Computed values

ωB97M-V//ωB97X-D3(BJ) run on gas-phase dissociation Hf(OMe)4(thf)⁺ → Hf(OMe)3(thf) + OCH3⁺ (rearranged), thf: tetrahydrofuran (remark: not checked against measurements) finished: 0 K dissociation energy = 4.29 eV